Computed values

With HSE06, we obtain for Al-site Ti complexed with Al-site Zr in wurtzite aluminum nitride (P63mc) (charge +1, spin 1/2, about Cs symmetry, nucleus: Al with 4 N at 1.88 to 1.93 Å, 3.0 Å from the atom with the most spin) (remark: the isotropic part lacks core polarization) a ²⁷Al principal hyperfine constant Aii (smallest in magnitude) of 21.3 MHz, an aluminum-27 A-tensor principal value ranked second by magnitude of 22.1 MHz and a largest-magnitude principal component of A(²⁷Al) of 24.9 MHz.
Calculations on Al-site La complexed with Al-site Y in corundum (aluminum oxide) (charge +1, spin 1/2, about C1 symmetry, nucleus: O with 3 Al at 1.87 to 1.97 Å, 1 O at 2.12 Å and 1 Y at 2.51 Å, with the most spin) with r²SCAN on HSE06 geometries (remark: in a test radical the isotropic part was over 25% off the all-electron value) yield an isotropic hyperfine parameter a for ¹⁷O of -76.4 MHz and an anisotropic ¹⁷O hyperfine coupling constant b (A∥ = a + 2b) of -68.9 MHz.
With rev-vdW-DF2//r²SCAN+rVV10, we obtain for the reaction HF(g) → F(surface) + 1/2 H2(g) on W(110) precovered with 0.5 ML O in threefold hollow sites (2×1), with 7.1 F/nm² then adsorbed (1.13 nm² slab cell) (remark: r2SCAN+rVV10 missed its lab check; a rebuilt layer, which a real surface needn't reach) an average reaction energy from zero to this coverage of -0.92 eV.
With HSE06 on r²SCAN geometries, we obtain for an H atom (neighbours Ga at 1.61 Å (which has 3 O), Ga at 2.03 Å (4 O); nearest O at 2.61 and 2.63 Å) at an O vacancy holding one H (charge 0; as H on metal; the missing O was bonded to 3 Ga; nearest metals Ga at 2.0 Å, Ga at 2.0 Å, Ga at 2.1 Å, Ga at 3.2 Å and Ga at 3.4 Å) in gallium zinc oxide (amorphous, 5 Ga per 1 Zn) (remark: not checked against measurements; a learned potential made the glass; it may ionize in a larger cell; this form is never the stable one in HSE06) a ¹H a_iso of 17.5 MHz, a ¹H hyperfine interaction along the principal axis of weakest coupling of 9.2 MHz, an A_mid(¹H) (hyperfine principal value of intermediate magnitude) of 10.0 MHz and a principal value of A(¹H) with the largest magnitude of 33.4 MHz.
Calculations on the aqueous cleavage of the Sn-O bond of SnF3-OSi(OH)3 (a cluster model of a silicate of Sn) by F⁻ (3 further explicit waters, etchant at 1 mol/L, a path on which the metal first binds the new group) with r²SCAN-D4/SMD//B3LYP-D4 (remark: this method missed its lab check; the change with temperature is unreliable; rough, as its top isn't a saddle; the metal has fewer neighbors than in many solids, so may react far more easily than its film; the metal may hold too few waters; ωB97M-V's barriers on metals are below measured ones; forms with a further bridge, which can be much lower, were left out) yield a per-bond log10 TST rate (rate in s⁻¹) for 1 M etchant at T = 80 °C of 2.6.
Calculations on the mean spectrum of 8 random O atoms in amorphous indium gallium zinc oxide with an atomic ratio of In:Ga:Zn = 1:4:1 (quenched, defect-free, sample ID 7, 1 eV broadening applied, energy calibrant: measured ZnO peak) with LAK with a full core hole on r²SCAN geometries (remark: not checked against measurements; a learned potential made the glass) yield a maximum cross section σ_max of the sole O K-edge absorption peak of 0.94 Mb.
Calculations on wurtzite AlN with Mg on 16.7% of the cation sites and Si on 16.7% of the cation sites ((0001) film at -2% biaxial strain, one quasi-random Al32Mg8Si8N48 cell, uniform polarization reversal through the layered hexagonal structure) with r²SCAN+rVV10 yield an average anion displacement during polarization switching, measured against the cations of 1.246 angstrom and a mean effective charge of an anion over its switching displacement of -2.94 e.
With ωB97M-V/C-PCM//B3LYP-D4, we obtain for the aqueous cleavage of the Si-Ge bond of SiH-Ge at a corner of a ten-atom cage cut from silicon and capped with H, as on a (111) face, with Si elsewhere (a cluster model of SiGe) by water (in neat water with 3 additional explicit waters, associative route) (remark: this method missed its lab check; no saddle was found, so a constrained structure stands in for it) a Gibbs free energy of TS2 (Si–Ge bond cleavage) relative to the separated reactants at 25 °C of 132.4 kJ mol⁻¹.
With rev-vdW-DF2, we obtain for the reaction Ni(CH2CHCH2)(Cp)* → Ni(CH2CCH2)(Cp)* + H* on Si-terminated NiSi2(111) precovered with 5.2 CH2CHCH2 per nm² (slab cell with a surface area of 1.15 nm²) (remark: the layer has a lower arrangement that the search missed; the surface itself rearranges; counts from the reactant's rearranged layer; the top may be too high, as its layer is in a higher form than the reactant's; the search may have missed a lower arrangement of the layer) a C–H distance in the transition state, breaking bond of 1.80 angstrom, a magnitude of the TS imaginary frequency with the slab atoms held fixed of 726 cm^-1, a net Bader charge of the adsorbate at the transition state of -0.78 e and a ZPE correction to the forward barrier of -0.18 eV.
With HISS, we obtain for the H interstitial complexed with the N self-interstitial in wurtzite gallium(III) nitride (N↑ − N↓ equivalent to 1 μB at q = +1 and 0 μB at q = 0) (remark: such barriers missed their lab check, and real ones can be far lower) a classical electron trapping barrier from configuration-coordinate potential energy curves, defect charge +1 before capture of 0.51 eV, a nonradiative electron capture barrier in the Marcus approximation, charge state +1 before capture of 0.28 eV, a classical barrier for hole capture at charge state 0 (configuration-coordinate diagram) of 0.32 eV and a hole capture barrier from Marcus theory (initial charge state 0) of 0.38 eV.
Calculations on the recoil ejection of H from the surface of Ge(100)-(2×1), with one OH and one H on each dimer, and every OH on the same side of the row (kick along the outward normal to the H atom, which has 1 H-Ge bond to the surface and lies 0.66 Å below the highest atom, 1.28 nm² cell at 0 K) with RPBE on r²SCAN geometries (remark: the same calculation in r2SCAN missed its lab check on differences between elements' cohesive energies) yield a ΔE for removal of neutral H to infinity (all atoms frozen) of 2.93 eV.
With HSE06 on r²SCAN geometries, we obtain for an O atom (bonded to 3 In; 3.65 Å from the defect) at an O vacancy (charge +2; the missing O was bonded to 4 In; nearest metals In at 2.3 Å, In at 2.5 Å, In at 2.5 Å, In at 2.7 Å and In at 3.7 Å) in am-In2O3 (remark: such values missed their lab check; a learned potential made the glass) a ¹⁷O C_Q of 5.24 MHz.
With harmonic transition-state theory on optB88-vdW//rev-vdW-DF2, we obtain for the elementary step MoO(C6H6)* + * → MoO* + C6H6* on Mo(321) (remark: the same calculation in rev-vdW-DF2 missed its lab check on barriers; an adsorbate's ring lies on the surface, and has nearly left its metal; no saddle was found on the path) a log10(kf/s⁻¹) at 200 °C of 9.6, a log10(kf/s⁻¹) at 300 °C of 10.4 and a log10(kf/s⁻¹) at 400 °C of 11.0.
Calculations on perovskite PbTiO3 ((110) film at 0% biaxial strain, space group P1, pseudocubic axes a ≤ b, single domain at 0 K and fixed strain) with LDA (remark: the same calculation in r2SCAN+rVV10 missed its lab check; the cell is polar, so this may be a frozen ferroelectric's response) yield a cross-plane relative permittivity εr from the D–E chord between ±1 MV/cm of 142, a change in out-of-plane polarization from 0 to 1 MV/cm, for the stiffer sign of the field of 9.79 μC/cm2 and an out-of-plane energy storage density at 1 MV/cm (stiffer polarity) of 4.59 J/cm³.
Calculations on InAlP2 (P-4m2) with a substitutional Zn concentration of 6.8×10²⁰/cm³ (6.25% of In lattice sites) (non-SOC calculation, ordered alloy host at its undoped r2SCAN lattice constants, periodic neutral impurity array) with r2SCAN (remark: not checked against measurements) yield a ratio of doped to pristine band group velocity at the Fermi level, with supercell folding corrected for of 0.99, a spectral weight of the unfolded band at the Fermi surface of 95 %, a proportion of the band's wavefunction weight on Zn sites at E = EF of 2.7 % and a replaced-atom character of the undoped band at the Fermi surface of 1.1 %.
Calculations on an O atom (neighbours In at 2.02 Å (which has 4 O), In at 2.07 Å (5 O), In at 2.19 Å (5 O); 2.58 Å from the defect) at an O vacancy (charge +2; the missing O was bonded to 4 In; nearest metals In at 2.3 Å, In at 2.5 Å, In at 2.6 Å, In at 2.9 Å and In at 3.2 Å) in amorphous indium gallium zinc oxide with an atomic ratio of In:Ga:Zn = 3:2:1 (1 eV smearing, energy calibration from the experimental ZnO peak position) with LAK with a full core hole on r²SCAN geometries (remark: such values missed their lab check; a learned potential made the glass) yield an O K-edge XANES onset energy at σ = 0.25 Mb of 530.30 eV, an O K-edge absorption centroid position in the 528–548 eV window of 538.07 eV, an energy of the 1st of 4 peaks in the oxygen K-edge X-ray absorption spectrum of 532.2 eV, an O K-edge photoabsorption peak location (no. 2 of 4) of 536.2 eV, a position of the 3rd of 4 oxygen K-edge X-ray absorption peaks of 538.8 eV and an O K-edge XANES peak energy (peak 4 of 4) of 540.7 eV.
With HISS, we obtain for Hf-site Al complexed with an O vacancy defect in m-hafnia (O site with Hf coordination number 3 and average bond distance 2.08 Å, supercell moment 1 μB for charge +2, 0 μB for charge +1, metastable atomic arrangement for charge +1) (remark: such values missed their lab check) an Eem for electron capture at q = +2 (vertical, if radiative) of 3.69 eV.
With binary-encounter-Bethe (BEB) theory on G0W0 levels//ωB97X-D3(BJ), we obtain for gaseous Mo(cod)(CO)2 (name: dicarbonyl(1,5-cyclooctadiene)molybdenum) (remark: not checked against measurements) a σ_max (total electron-impact ionization) of 35.4 Å² and an electron energy at the peak of the ionisation cross section of 73 eV.
With r2SCAN, we obtain for a Ga atom (neighbours O at 1.81, 1.87, 1.99 and 2.08 Å; H at 1.59 Å; nearest metal Ga at 3.04 Å; 1.58 Å from the defect) at an O vacancy with one H 3.2 Å away (charge -1; as H on metal; the missing O was bonded to 3 In and 1 Ga; the metals nearest to the vacant site are Ga at 1.7 Å, In at 1.8 Å, In at 2.5 Å, Ga at 3.6 Å and Ga at 3.7 Å) in indium gallium oxide (amorphous, 1 In per 1 Ga) (remark: such values missed their lab check; a learned potential made the glass; metals trap two of the electrons, and in HSE06 such forms are almost never as stable as charge +1; the sign means little, as η is near 1) a C_Q(⁷¹Ga) of 15.5 MHz and an electric-field-gradient (EFG) asymmetry η of 0.92.
With HSE06//r²SCAN+rVV10, we obtain for α-cristobalite SiO2(101), reconstructed and bearing NH2, with 4.9 NH2 nm⁻² replaced by F (1.63 nm² slab cell) (remark: a rebuilt layer, which a real surface needn't reach; the surface is metastable, as it has a lower form) a modification-induced vacuum level shift, measured against the potential deep inside the slab of 2.13 eV.
Calculations on one HCl molecule in GeSe2 in non-crystalline form (at one cell's bottleneck, in a ring of 10 Ge and 10 Se atoms, centred 2.49 Å from the nearest atom of the undisturbed glass, closest contact H to Se 2.03 Å) with rev-vdW-DF2 on r²SCAN+rVV10 geometries (remark: not checked against measurements; a learned potential made the glass) yield an ETS − E_gas for permeation (TS: highest point of the easiest path through the glass, gas: free-gas reference state) of 0.13 eV and an Ea for diffusion (highest transition state on the easiest route through the glass vs. the most stable site) of 0.59 eV.
With HISS + one-dimensional multiphonon theory with HSE06 coupling, we obtain for Cd on Mg's site in MgO (Fm-3m) (net spin 1 μB at charge +1 and 0 μB at charge 0) (remark: such values missed their lab check badly, and real capture can be far faster) a direct nonradiative multiphonon hole capture cross section at T = 300 K, initial charge state 0 of 1.9e-17 cm².
Calculations on the reaction Si-O + HBr → Si-Br + H-O of one molecule with one Si-O bond in organosilicate glass (SiCOH) with CH3/Si = 1/3 (Si30C10O55H30 model) (at one Si–O–Si linkage of 122°, 1.65 Å breaking bond selected for a low-energy saddle point, target Si bonded to 3 O and 1 C, leaving O to 2 Si) with r²SCAN+rVV10 (remark: the glass is a bond-switching model) yield a calculated band gap at Γ of the host cell before the molecule is added of 6.27 eV, a calculated supercell band gap at Γ with the unreacted molecule nearby of 5.77 eV, a calculated gamma-point energy gap of the simulation cell at the TS geometry of 5.33 eV and a calculated supercell band gap at Γ in the product state of 6.25 eV.
Calculations on the reactant complex of the gas-phase ligand exchange TiHF3 + BH3 → TiH2F2 + BH2F (singlet) with PBE0-D3(BJ)//ωB97X-D3(BJ) (remark: not checked against measurements) yield an enthalpy relative to the separated reactants at 298 K of -186.4 kJ mol⁻¹.
Calculations on an O atom (bonded to 1 In, 1 Ga and 2 Zn at 1.94 to 2.17 Å) in amorphous In-Ga-Zn oxide (In:Ga:Zn = 2:1:3) (defect-free, quenched sample 4) with HSE06 on r²SCAN geometries (remark: such values missed their lab check; a learned potential made the glass; the sign means little, as η is near 1) yield a ¹⁷O C_Q of 1.11 MHz.
Calculations on gaseous CoBr(CO)3 (name: bromotricarbonylcobalt) with CCSD(T)//ωB97X-D3(BJ) (remark: not checked against measurements; a ground state's spin is unsure; spin-contaminated) yield a vertical EA of 1.43 eV.
Calculations on cluster of 4 In atoms on Pt(111) (minimum-energy piled-up or vertical arrangement) with r²SCAN+rVV10 (remark: the program warned about an electronic state) yield a shortest In-In distance in the cluster of 3.04 angstrom, a shortest interatomic distance to Pt in the surface of 2.59 angstrom, a qB(cluster) of 1.81 e, a total Hirshfeld spin moment of the cluster of 0.0 μB and an adhesion energy from a single-point free-cluster reference at the supported geometry (positive if bound) of 10.15 eV.
With PBEsol on r²SCAN+rVV10 geometries, we obtain for a freestanding (100)-oriented nonpolar Pbcn Hf0.5Zr0.5O2 thin film with a thickness of 6 cation layers (Miller indices referred to a 4.9 × 5.7 × 5.2 Å cell, alternating Hf and Zr planes, 1 H2O adsorbed per 30 Å² cell on each surface) (remark: the same calculation in r2SCAN+rVV10 missed its lab check; the bare film is only metastable) a [E(slab + n H2O) − E(bare slab) − n E(H2O)]/n of -1.865 eV.
With LAK on r²SCAN geometries, we obtain for an O atom (bonded to 1 In and 2 Ga; 3.92 Å from the defect) at an O vacancy holding one H (charge -1; as H on metal; the missing O was bonded to 3 In; nearest metals In at 1.8 Å, In at 2.3 Å, In at 2.5 Å, Zn at 2.9 Å and Ga at 3.0 Å) in amorphous indium gallium zinc oxide with an atomic ratio of In:Ga:Zn = 2:3:1 (remark: such values missed their lab check; a learned potential made the glass; metals trap two of the electrons, and in HSE06 such forms are almost never as stable as charge +1; the sign means little, as η is near 1) a ¹⁷O C_Q of 4.50 MHz.
Calculations on H transfer to the surface (Si3H8* → SiH3SiHSiH3* + H*) on the Si-terminated (112) slab of tetragonal MoSi2 with a preadsorbed F layer of 14.5 atoms nm⁻² (slab cell with a surface area of 1.24 nm²) with harmonic transition-state theory on rev-vdW-DF2 (remark: this method missed its lab check on clean surfaces' barriers; the surface itself rearranges; the layer rearranges into a lower form than its reference; the layer has a lower arrangement that the search missed; counts from the reactant's rearranged layer; may include a further rebuilding of the surface) yield a log10(kf/s⁻¹) at 200 °C of -1.1, a log10(kf/s⁻¹) at 300 °C of 1.2 and a log10(kf/s⁻¹) at 400 °C of 2.8.
With LDA, we obtain for an anatase cell of 16 TiO2 units with 1 Lu and 1 Ta occupying Ti positions (lowest-energy configuration found, zero stress, space group Pm, axes of the ideal anatase cell with a ≤ b) (remark: not checked against measurements) an a-axis lattice constant of 3.763 angstrom, a cell length b of 3.773 angstrom, a c-axis lattice constant of 9.612 angstrom and a formula unit volume Vfu of 34.12 Å3.
Calculations on an N vacancy with added O near the interface of Si3N4 on the polar faces of GaN (1.4 Å from the N-face GaN (000-1) interface (interface 2) into the amorphous Si3N4) with r2SCAN (remark: one site in one model; not checked against measurements) yield an E_pass (vs. O2 molecules, EF at GaN midgap, exothermic if negative) of -4.99 eV and a passivation reaction energy (negative if exothermic) from H2O, releasing H2 (Fermi level at mid-gap of GaN) of -2.51 eV.